First-principles data

Compound, Space group, System, Method, Remark, Result
O vacancy near the a-HfO2/monolayer-WSe2 interface, -, "3.5 Å into the amorphous HfO2 from interface 2, at a site bonded to 4 Hf", HISS, one site in one model; one charge is only metastable; a lower structure may be missing; the same calculation in HSE06 missed its lab check, "Fermi level at the +2/0 charge-state crossover, relative to the monolayer WSe2 VBM 2.19 eV"
BN, F-43m, "S on N's site, charge +1, no free-carrier scattering, 1e20 defects/cm³", r²SCAN + T-matrix and Boltzmann transport, this method missed its lab check on dopants that give free carriers; the defect's scattering is probably a little low, mean phonon-defect scattering rate at 3 THz (force-constant perturbation only) 0.012 ns⁻¹; mean phonon-defect scattering rate at 4 THz (force-constant perturbation only) 0.041 ns⁻¹; mean phonon-defect scattering rate at 6 THz (force-constant perturbation only) 0.25 ns⁻¹; mean phonon-defect scattering rate at 8 THz (force-constant perturbation only) 0.96 ns⁻¹; mean phonon-defect scattering rate at 12 THz (force-constant perturbation only) 5.8 ns⁻¹; mean phonon-defect scattering rate at 16 THz (force-constant perturbation only) 32 ns⁻¹
amorphous Si3N4 surface with 4.3 NH2 nm⁻² and 4.3 NH nm⁻², -, "reaction N-H* + Ru(tmm)(CO)3 → N-Ru(CO)3(tmm·H)* (Ru(tmm)(CO)3 = tricarbonyl(trimethylenemethane)ruthenium) at a full inhibitor layer of butylamine (bound by BuNH2 → C4H11N*; 1.7 per nm²), 1.16 nm² cell, gas at 10 Pa", transition-state theory on ωB97M-V//r²SCAN+rVV10, not checked against measurements; a higher saddle may lie on the way; an unconfirmed saddle; its edge-sharing tetrahedra may be unusually reactive; one patch of a glass that a learned potential made; other bonds change too; the slab has a lower form; with estimated vibrations, base-10 logarithm of the reverse rate coefficient in s⁻¹ at 250 °C -2.4
"Hf adatom on a free-standing 1T-SnS2 monolayer with a nearest-neighbour S divacancy across the layer, one vacancy in the top and one in the bottom face", -, -, r²SCAN+rVV10, this method missed its lab check, "transition-state energy relative to the isolated atom, for passage through the sheet -6.15 eV; saddle-point energy for Hf permeation through the sheet, relative to bulk Hf 0.54 eV; ETS for penetration vs. adatom on the pristine sheet 0.46 eV"
VBr3 → VBr2 + Br (gas phase), -, -, ωB97M-V//ωB97X-D3(BJ), not checked against measurements, bond dissociation energy at 0 K 2.64 eV
gas-phase dissociative ionization e⁻ + AsPhCl2 → AsCl2 + Ph⁺ + 2 e⁻, -, -, PBE0-D3(BJ)//ωB97X-D3(BJ), not checked against measurements, thermochemical reaction threshold ΔE(0 K) 11.27 eV
Al3Sc intermetallic, No. 221, -, r2SCAN meta-GGA, -, ⟨q_Bader⟩ (Al) -0.42 e; ⟨q_Bader⟩ (Sc) 1.26 e
Cu diffusion along the (10-12)[1-210] symmetric tilt grain boundary in hcp Ru, -, -, RPBE, the same calculation in r2SCAN missed its lab check; may depend on the cell's width, migration energy of the Cu interstitial or interstitialcy along [10-1-1] 1.69 eV
pseudomorphic Mo on Au(110), -, -, RPBE, the same calculation in r2SCAN+rVV10 missed its lab check on wetting; includes a change of the substrate itself, "film growth energy per atom for ML 1 with unstrained bulk metal as the reference (negative sign = wetting) 2.27 eV; ΔE per atom for adding monolayer 2 from unstrained bulk metal 0.01 eV; difference in surface energy between the 1 ML-covered and clean substrate, film atoms referenced to the bulk metal 2.92 J m⁻²; Eb per atom at 1 ML vs. free atoms (positive = bound) 3.38 eV; energy of the substrate-capped first monolayer relative to the uncapped overlayer, per film atom -0.92 eV"
RuO4 on amorphous InGaZnO4 with 6.9 OH/nm², -, "coverage 0.86 per nm², intact", rev-vdW-DF2//r²SCAN+rVV10, "not checked against measurements; one small patch, and a learned potential made the glass; the surface is metastable, as it has a lower form", binding energy to the surface (negative if bound) -0.64 eV
a-In-Ga-O (cation ratio In:Ga = 1:5), -, "O atom (bonded to 3 Ga; 3.14 Å from the defect) at interstitial H (charge +1; as a hydroxyl; nearest metals Ga at 2.5 Å, Ga at 2.5 Å, Ga at 2.7 Å, Ga at 2.8 Å and Ga at 3.1 Å)", r2SCAN meta-GGA, "not checked against measurements; a learned potential made the glass; without the cell's charged background, about 0.2 eV higher per unit of positive charge; with the core hole its sign may differ", "O 1s binding energy shift without final-state effects, relative to the O average in the defect-free film 0.41 eV; initial-state oxygen 1s core-electron binding energy minus that of the same atom without the defect 0.01 eV"
phosphorus-doped SnO2 (space group P42/mnm) with 6.25% of the tin substituted (1.7×10²¹ dopant atoms/cm³), -, "periodic array of neutral dopants, at the undoped r2SCAN lattice, no spin-orbit coupling", r2SCAN meta-GGA, the same calculation in HSE06 missed its lab check; the Fermi level is uncertain, Fermi level position above the VBM 2.927 eV; doping-induced increase in optical bandgap 1.378 eV
Cl loss from MoO2Cl2* to give MoO2Cl* and Cl* on the Si-terminated (112) facet of tetragonal-phase MoSi2 already covered by 8.1 Cl adatoms per nm², -, 1.24 nm² cell, harmonic transition-state theory on RPBE//rev-vdW-DF2, "the layer has a lower arrangement that the search missed; the surface itself rearranges; the layer rearranges into a higher form than its reference, and a lower one may exist; may include a further rebuilding of the surface; no saddle was found on the path; may be too fast, as any rise to the separated fragments isn't counted", "log10 of the reactive sticking probability at 300 °C, assuming no blocking by the layer -25.9"
monoclinic HfO2, P21/c, "interstitial F next to interstitial H, net spin 1 μB at charge +1 and 0 μB at charge 0", HISS, such values missed their lab check, full width at half maximum of the emission band at 0 K for electron capture at charge +1 0.61 eV
a-In-Ga-O (cation ratio In:Ga = 1:1), -, "O atom (bonded to 1 In and 2 Ga; to 2 In and 2 Ga without the defect; 3.35 Å from the defect) at an O vacancy holding two H (charge +2; as one H on metal and a hydroxyl; the missing O was bonded to 2 In and 1 Ga; nearest metals Ga at 1.9 Å, In at 2.3 Å, In at 2.3 Å, Ga at 3.6 Å and In at 3.7 Å)", r2SCAN meta-GGA, such values missed their lab check; a learned potential made the glass, ¹⁷O C_Q 4.52 MHz; asymmetry parameter of the nuclear quadrupole interaction 0.81
alpha-quartz SiO2, P3221, "B on Si's site next to N on O's site, charge +1, C1 symmetry, local vibrational mode: the 2nd highest of 3", RPBE at r²SCAN's lattice, "its lab check passed, but had no case like this; may lie within the host's longitudinal optical band", harmonic vibrational wavenumber 1249 cm-1
single La impurity in organosilicate low-k glass (SiCOH) with one methyl group for each three Si, -, "charge +1, mean over cells", HSE06 on r²SCAN geometries, not checked against measurements; the glass is a bond-switching model; a lower path may be missing, migration barrier over 10 Å from the lowest-energy site 3.17 eV
reaction MoOCl4(g) + Si2H6(g) → Mo(s) + 2 SiCl2(g) + 3 H2(g) + 1/2 O2(g), -, -, r²SCAN+rVV10//rev-vdW-DF2, "this method missed its lab check, putting depositions too far uphill", ΔE_rxn (electronic) 3.22 eV; Gibbs free energy of reaction at 200 °C and 1 bar partial pressure of each gas 0.82 eV; Gibbs free energy of reaction at 300 °C and 1 bar partial pressure of each gas 0.37 eV; Gibbs free energy of reaction at 400 °C and 1 bar partial pressure of each gas -0.08 eV
cubic BAs, -, "C-H pair (C_As–H_i), in its lowest form at each charge", DD-r²SCAN, not checked against measurements, "lowest of the three principal elastic dipole components, charge -1, Fermi level pinned to the VBM (positive = lattice dilation) -13.8 eV; median eigenvalue of Pij for q = -1 and EF = Ev (positive = lattice expansion) -13.8 eV; P1 in the -1 charge state for EF = Ev (elastic dipole principal values ordered P1 ≥ P2 ≥ P3, positive for dilatation of the crystal) 8.7 eV"
Lu-doped wurtzite AlN with Lu on 33.3% of cation sites, -, "(0001) film at +2% biaxial strain, one quasi-random Al32Lu16N48 cell", DFT-LDA, not checked against measurements, lattice parameter a 3.356 Å; lattice parameter c 4.922 Å
CH2CHCO/Rh(111) adsorption system, -, -, r²SCAN+rVV10//rev-vdW-DF2, the same calculation in rev-vdW-DF2 missed its lab check; the slab's lower magnetic state isn't used, "ΔE_form with CH4, H2O and H2 gases as the energy reference 2.95 eV"
"thermal ALD of IrSi on Si-terminated IrSi(011) (axes b < a < c) from IrCl(CO)3, then SiH4, then H2", -, "doses: 10 Pa for 2 s then 100 Pa for 10 s then 100 Pa for 10 s, with 5 s purges", a mean-field microkinetic model on optB88-vdW//rev-vdW-DF2 (worse than guessing on published processes), "this model missed its lab check; growth from the precursor alone may be false; the model has no sink for the precursor's carbon, so any that stays limits growth; some by-products' volatility is assumed; self-limited growth, off the film's composition, with solid SiO2 favoured; not yet steady; may be a numerical spike", net Ir loading per cycle at T = 200 °C 0.25 atoms/nm²; net Si loading per cycle at T = 200 °C 0.41 atoms/nm²
a-Ga-Zn-O (cation ratio Ga:Zn = 1:5), -, "Zn atom (neighbours O at 1.92, 1.97, 2.05 and 2.08 Å; nearest metal Zn at 2.87 Å; 4.37 Å from the defect) at an O vacancy (charge +1; the missing O was bonded to 4 Zn; nearest metals Zn at 2.0 Å, Zn at 2.0 Å, Zn at 2.1 Å, Zn at 2.2 Å and Zn at 2.8 Å)", LAK on r²SCAN geometries, not checked against measurements; a learned potential made the glass; it may ionize in a larger cell; the isotropic part lacks core polarization; this form is never the stable one in HSE06, ⁶⁷Zn isotropic hyperfine parameter A_iso 24.2 MHz; smallest-magnitude principal value of the ⁶⁷Zn hyperfine tensor 23.7 MHz; intermediate-magnitude principal value of the ⁶⁷Zn hyperfine tensor 23.9 MHz; principal ⁶⁷Zn hyperfine coupling constant of largest magnitude 25.1 MHz
3C-SiC, No. 216, Er-for-C substitution, r2SCAN meta-GGA, -, "net atomic charge of Er from Bader analysis, defect charge state +4 1.59 e; net atomic charge of Er from Bader analysis, defect charge state +3 1.51 e; net atomic charge of Er from Bader analysis, defect charge state +2 1.43 e; net atomic charge of Er from Bader analysis, defect charge state 0 1.29 e"
wurtzite AlN co-doped with Be (12.5% of cation sites) and Hf (12.5% of cation sites), -, "stress-free, one quasi-random Al36Be6Hf6N48 cell, single domain", r2SCAN meta-GGA, not checked against measurements, elastic stiffness constant C11 346 GPa; elastic stiffness constant C12 142 GPa; elastic stiffness constant C13 126 GPa; elastic stiffness constant C33 283 GPa; elastic stiffness constant C44 112 GPa
F occupying the oxygen site in amorphous 1:4:1 In-Ga-Zn oxide, -, "at an O site originally bonded to Ga at 1.90 Å, Ga at 1.90 Å, Ga at 1.92 Å", HSE06 (relaxed in HSE06), a learned potential made the glass; not checked against measurements; one site in one model; may include the glass's own relaxation; includes a lasting rearrangement of the glass, (+/-) thermodynamic transition level below the conduction band edge -0.14 eV
the gas-phase dissociative ionization e⁻ + ZrCpF3 → ZrCpF2 + F⁺ + 2 e⁻, -, -, PBE0-D3(BJ)//ωB97X-D3(BJ), not checked against measurements, thermochemical reaction threshold ΔE(0 K) 23.72 eV
"2×1-reconstructed silicon (100) surface with each dimer capped by one OH and one H, every OH at the same end along the row", -, "reaction O-H* + SiH2Cl2 → O-SiH2Cl* + HCl (first ligand exchange), 1.18 nm² cell", transition-state theory on HSE06-D3(BJ)//r²SCAN+rVV10 with a CCSD(T) cluster correction, r2SCAN+rVV10 missed its lab check on barriers, log10 of the reaction rate per free site (s⁻¹) from the gas phase at 1 Torr and 100 °C -0.9; log10 of the reaction rate per free site (s⁻¹) from the gas phase at 1 Torr and 200 °C -0.7; log10 of the reaction rate per free site (s⁻¹) from the gas phase at 1 Torr and 300 °C -0.5; log10 of the reaction rate per free site (s⁻¹) from the gas phase at 1 Torr and 400 °C -0.4; log_10 k(100 °C) for barrier crossing by the adsorbed reactant (k in s⁻¹) 4.3; log_10 k(200 °C) for barrier crossing by the adsorbed reactant (k in s⁻¹) 5.9
gas-phase dissociation TaF5(CO)⁺ (rearranged) → TaF5⁺ + CO, -, -, ωB97M-V//ωB97X-D3(BJ), not checked against measurements, ΔE_diss(0 K) 2.23 eV
bond scission of adsorbed N(CH3)3 that gives CH3N(CH2)CH3* and H* on platinum (111), -, -, optB88-vdW//rev-vdW-DF2, the same calculation in rev-vdW-DF2 missed its lab check, activation energy from the adsorbed reactant 0.78 eV; transition-state energy relative to the gas-phase reactant -0.70 eV
bare Au(111), -, "ordered monolayer of the carboxylic acid C19H38O2 (R-COOH → RCOO* + ½ H2, R = octadecyl)", BEEF-vdW on rev-vdW-DF2 geometries, "not checked against measurements; without the herringbone reconstruction; a small difference, which magnifies errors", differential reaction energy per molecule from 3.92 to 4.58 molecules/nm² (negative = favorable) -2.5 eV; differential reaction energy per molecule from 4.58 to 5.49 molecules/nm² (negative = favorable) 1.8 eV
a-Ga-Zn-O (cation ratio Ga:Zn = 1:1), -, "O atom (neighbours Ga at 1.82 Å (which has 4 O), Ga at 1.83 Å (4 O), Ga at 2.19 Å (5 O); 2.4 Å from the defect) at interstitial H (charge -1; as H on metal; nearest metals Ga at 1.6 Å, Ga at 2.2 Å, Ga at 3.0 Å, Zn at 3.1 Å and Zn at 3.3 Å)", r2SCAN meta-GGA, "not checked against measurements; a learned potential made the glass; usually not the lowest form at this charge; without the cell's charged background, about 0.2 eV higher per unit of positive charge; with the core hole its sign may differ", "O 1s binding energy shift without final-state effects, relative to the O average in the defect-free film -0.21 eV; initial-state oxygen 1s core-electron binding energy minus that of the same atom without the defect -1.08 eV"